First-principles data

Calculations on Ca5Sn3 (space group P63/mcm) with r²SCAN yield a reflectance (450 nm) of 49 %, a reflectance (550 nm) of 46 %, a reflectance (633 nm) of 47 % and a reflectance (650 nm) of 46 %. With r²SCAN, we obtain for Zr2C (space group P42/mnm) a reflectance (450 nm) of 38 %, a reflectance (550 nm) of 39 %, a reflectance (633 nm) of 38 % and a reflectance (650 nm) of 39 %. Calculations on ZrAgAu (space group #11) with r²SCAN yield a states at Fermi level with spin-orbit coupling of 0.29 per eV per atom. With r²SCAN, we obtain for YbMn4Al8 (space group #139) a plasma frequency of 2.74 eV, a rms Fermi velocity of 2.80 ×10⁵ m/s, a resistivity times mean free path of 20.4 ×10⁻¹⁶ Ω m², a lowest plasma frequency of 2.44 eV, a highest plasma frequency of 3.27 eV and a resistivity times mean free path along best axis of 13.7 ×10⁻¹⁶ Ω m². With HSE, we obtain for Pd3Se2S (space group P42/mbc) a theoretical least direct gap of 1.17 eV and a theoretical band gap with spin-orbit coupling of 1.10 eV. Calculations on AgTeAt (space group #12) with r2SCAN + spin-orbit coupling yield a r2SCAN gap with the coupling of 0.00 eV. With r²SCAN, we obtain for Ta5Al3 (space group #65) a resistivity times mean free path along worst axis of 18.5 ×10⁻¹⁶ Ω m². Calculations on K2CaMnBr6 (space group R-3) with r2SCAN+U+rVV10 yield an energy above hull of 38 meV/atom and a density of 3.45 g/cm³. With HSE, we obtain for RhSbO4 (space group #30) a theoretical band gap of 2.5 eV. Calculations on ScRu3Al2 (space group #65) with r²SCAN yield a magnetisation of 0.063 T and a spin polarisation at Fermi level of -12 %. Calculations on Ca5Ge3 (space group #140) with r²SCAN yield an interband ε2 (3 eV) of 13 and an interband ε2 (5 eV) of 5.6. With r2SCAN+U+rVV10, we obtain for AgMnBrCl6 (space group C2) a distance to the next valence band of its spin of 0.15 eV. With r²SCAN, we obtain for NiIr4 (space group #87) an interband ε2 (0.5 eV) of 156, an interband ε2 (0.75 eV) of 120, an interband ε2 (1 eV) of 95, an interband ε2 (1.25 eV) of 71, an interband ε2 (1.5 eV) of 66 and an interband ε2 (2 eV) of 43. Calculations on KUNbO6 (space group #62) with r²SCAN yield a hole mass (along c) of 3.9 m_e, a hole mass (along b) of 3.9 m_e and a hole mass (along a) of 6.0 m_e. Calculations on YRh3In2 (space group #164) with r²SCAN yield a bulk modulus of 150 GPa. Calculations on Na4IrSbO6 (space group #5) with r²SCAN yield a distance to the next valence band of 0.03 eV. With r²SCAN, we obtain for MgNiSi2 (space group P21/m) a quadrupole coupling size (Ni) of 15.3 MHz and a highest NQR line (Ni) of 7.75 MHz. Calculations on LuCo6Ge6 (space group #191) with r²SCAN yield a nearest neighbours (Co–Ge) of 2.42 Å, a nearest neighbours (Ge–Ge) of 2.42 Å and a nearest neighbours (Lu–Ge) of 2.66 Å. With r²SCAN, we obtain for Ag5Zn7 (space group #12) a mean Bader charge (Ag) of -0.25 e and a mean Bader charge (Zn) of 0.18 e. With r2SCAN+rVV10, we obtain for C7H3N2O6Rb (space group #15) an energy above hull of 508 meV/atom, a cohesive energy of 5.08 eV/atom and a density of 2.17 g/cm³. Calculations on Ca2MgIn2 (space group #12) with r²SCAN yield an elastic constant (C46) of 1.1 GPa. With r²SCAN, we obtain for CrPd14Sn (space group #123) (remark: metallic, and in good metals electrons carry most of the heat) a bulk over shear modulus of 3.74, a longitudinal sound speed of 4.59 km/s, a transverse sound speed of 2.04 km/s, a mean sound speed of 2.30 km/s, a Debye temperature of 276 K and a minimum lattice thermal conductivity of 0.79 W/(m K). Calculations on Mg14VZn (space group P-6m2) with r²SCAN yield a volume of 21 Å³/atom. Calculations on Ba3Ag4Al4 (space group #63) with r²SCAN yield a states at the Fermi level of 0.37 per eV per atom.